Calculated properties

Within vdW-DF, Na2CaSnBr6 (sodium calcium tin bromide) in R3, #146 (remark: doubtful) is found to have a hole mass (harmonic mean over directions) of 2.610 m_e.

Within PBEsol, Ga2SiS in I-42d (remark: doubtful) is found to have a hole mass (harmonic mean over directions) of 0.414 m_e.